Computed values

* clean (111) facet of Cu, HfCl4 adsorbed on a full inhibitor layer of isopropanol (bound by iPrOH → C3H7O* + ½ H2; 3.4 per nm²), less one molecule per cell,, cell footprint 1.48 nm²: r2SCAN+rVV10 closest Cl···Cu contact, Cl of the molecule to Cu of the surface 2.41 angstrom, closest Hf···Cu contact, Hf of the molecule to Cu of the surface 2.75 angstrom, h(Hf) of the precursor above the uppermost heavy atom of the unperturbed layer -0.8 angstrom, sum of the Bader net atomic charges over the adsorbed molecule -0.27 e
* bare Ru(0001), reaction Hf(NMe2)4 → C8H23HfN4* + H* (by C-H scission; Hf(NMe2)4 = tetrakis(dimethylamido)hafnium) at a full inhibitor layer of pentanenitrile (bound by BuCN → C5H8N* + ½ H2; 2.5 per nm²), 1.57 nm² cell: r2SCAN+rVV10 partial charge of the reacting Ru atom at the transition state from Bader analysis 0.08 e, partial charge of the reacting C atom at the transition state from Bader analysis 0.28 e, partial charge of the reacting H atom at the transition state from Bader analysis -0.09 e
* a-HfO$_{2}$ (6.7 OH/nm²), reaction imidazole* → imidazole at a full inhibitor layer of imidazole (bound by imidazole + OH* → C3H3N2* + H2O; 3.3 per nm²), cell footprint 1.19 nm²: transition-state theory on rev-vdW-DF2//r2SCAN+rVV10 (remark: r2SCAN+rVV10 missed its lab check on layers' densities and losses; no saddle was found; one patch of a glass that a learned potential made; the loss may only thin the layer; with estimated vibrations) log10 of the site-normalised net rate (s⁻¹) at 150 °C, parallel reactions not considered -2.6, log10 of the site-normalised net rate (s⁻¹) at 250 °C, parallel reactions not considered 1.3, log10 of the site-normalised net rate (s⁻¹) at 350 °C, parallel reactions not considered 4.0, log10 of the site-normalised net rate (s⁻¹) at 450 °C, parallel reactions not considered 5.9
* clean TiN(100) surface, reaction GaCl3 → GaCl2* + Cl* at a full inhibitor layer of aniline (bound by aniline → C6H6N* + ½ H2; 4.5 per nm²), cell footprint 1.78 nm²: r2SCAN+rVV10 (remark: not checked against measurements; from a constrained structure, not a true saddle; other bonds change too; the top may be a constrained point on the way into the layer) E$_{TS}$ relative to the separated reactants 0.13 eV, transition-state energy difference between the inhibited and uninhibited surfaces (inhibited − uninhibited, each at its best site) 3.18 eV
* clean (110) facet of W, reaction [C7H5O2]* + MoCl5 → Cl* + [C7H5O2]MoCl4* at a full inhibitor layer of benzoic acid (bound by PhCOOH → C7H5O2* + ½ H2; 2.0 per nm²), cell footprint 1.48 nm²: optB88-vdW//r2SCAN+rVV10 (remark: not checked against measurements) energy change of reaction from isolated reactants to adsorbed products -1.64 eV
* a-SiO$_{2}$ (4.1 OH/nm²), Mo(CO)6 adsorbed on a full inhibitor layer of octylphosphonic acid (bound by OctPO3H2 + OH* → PC8H18O3* + H2O; 4.1 per nm²), cell footprint 1.45 nm²: r2SCAN+rVV10 (remark: not checked against measurements; one patch of a glass that a learned potential made; the slab has a lower form) molecular E$_{ads}$, negative for exothermic adsorption -0.51 eV
* clean (110) facet of Mo, reaction CH3O3S* → CH3* + O3S* at a full inhibitor layer of methanesulfonic acid (bound by MeSO3H → CH3SO3* + ½ H2; 5.9 per nm²), cell footprint 1.54 nm²: RPBE//r2SCAN+rVV10 (remark: r2SCAN+rVV10 missed its lab check on layers' densities and losses; from a constrained structure, not a true saddle; its electronic state is in doubt; other bonds change too; the path was followed in a higher electronic state; the saddle may be that of another motion) activation energy 1.19 eV